Calculated properties

Formula; Symmetry; System; measured; Method; Remark; Result
(100) Hf2CSi surface; Imm2; 7.7 Å thick; -; r²SCAN; -; "average nearest-neighbor distance ⟨d_NN⟩ 2.180 Å; z_max − z_min of the slab's atomic positions 6.577 Å; smallest interatomic separation 1.898 Å"
(001) Si surface; C2/m; 14.1 Å film with H-terminated surfaces; -; revPBE; -; IP 4.73 eV
AlInGa2O6; R3; -; -; r²SCAN; -; incompressibility 218 GPa
LiF; Fm-3m; Cl_F center, 1 out of 27; undoped LiF (Fm-3m): band gap 13.7 eV (single crystal, optical absorption); r2SCAN+D3(BJ); -; "computed widest DOS gap near the Fermi level E_F 9.114 eV; computed highest occupied to lowest unoccupied eigenvalue gap 9.114 eV"
InGaSSe; P-6m2; -; -; rVV10; -; incompressibility 31 GPa
(100) Zn3SSe2 surface; Cmc21; 17.6 Å thick; -; DFT-LDA; doubtful: it includes the strain energy of another functional's geometry; surface formation energy 0.50 J/m2
(001) alpha-Ta surface; -; 6.6 Å thick; work function 4.15 eV (single crystal, (001) face); GGA-PBE; -; WF 3.87 eV
MnFe2; P-3m1; (0001) surface, 9.5 Å film; -; GGA-PBE; doubtful: it includes the strain energy of another functional's geometry; surface formation energy 2.91 J/m2
ZrO2; Pca21; (100) surface, 5.3 Å film; ZrO2 (phase not stated): electron affinity 2.4 eV; GGA-PBEsol; -; electron affinity χ 3.63 eV
NbReSi; P-62m; -; -; MACE-MPA-0 (machine-learned potential); -; atomic volume 15.0 Å^3/atom
Sn5Ge11; Pm; -; -; r²SCAN; -; atomic volume 26.6 Å^3/atom
(010) InAlSb2 surface; Cm; 8.6 Å thick; -; GGA-PBE; -; "average nearest-neighbor distance ⟨d_NN⟩ 2.819 Å; z_max − z_min of the slab's atomic positions 6.407 Å; smallest interatomic separation 2.714 Å"
As2SSe2; Cm; 2D form, 2L; bulk As2SSe2 (amorphous): optical gap 1.94 eV; HSE06@PBE; -; computed bandgap energy 1.41 eV
NaYSeS; Cm; -; -; LDA (VWN); doubtful: it includes the strain energy of another functional's geometry; alloy formation enthalpy from the R-3m parent compounds NaYS2 and NaYSe2 5.245 meV per atom
VO2(B); -; (100) surface, 11.5 Å thick; -; r²SCAN; -; "density of states N(E) averaged over approximately E_F ± 0.4 eV 0.299 states/eV per atom; spin polarization near the Fermi level 98.24 %; maximum spin magnetic moment on a single atom 1.149 μ_B"
(100) WMo3N2 surface; Imm2; 4.2 Å thick; -; RPBE; -; WF 3.34 eV
HfZrCN; R3m; P substituting for C, 1 in 7; -; GGA-PBE; -; density of states N(E) averaged over approximately E_F ± 0.4 eV 0.246 states/eV per atom
L11 CoPt; R-3m; Zn_Co center, x_Zn = 25%; -; GGA-PBEsol; -; "a-axis length 2.683 Å; ⟨d⟩ from the doped site to its 12 NNs 2.661 Å; change in cell volume per atom 1.965 %"
stannite Cu2CoSnS4; -; -; -; r²SCAN; -; computed highest occupied to lowest unoccupied eigenvalue gap 0.086 eV
1T-TiTe2; -; 2D form, 2L; -; rev-vdW-DF2; -; density of states N(E) averaged over approximately E_F ± 0.2 eV 0.467 states/eV per atom
(110) Ti3Co2NiSi3 surface; Amm2; 5.2 Å thick; -; PET-OMat-S (machine-learned potential); -; surface formation energy 2.44 J/m2
SnGeSSe3; -; sheet; -; GGA-PBEsol; -; E_mix (reference: Sn2SSe3 and Ge2SSe3 sheets of the same type) 14.23 meV per atom
Ga2AlAs2Sb; P3m1; (11-20) surface, 8.3 Å film; -; PBE+D3(BJ); -; computed bandgap energy 0.93 eV
HfTa2O6; P-3m1; (10-10) surface, 9.4 Å film; -; GGA-PBE; -; computed bandgap energy 0.00 eV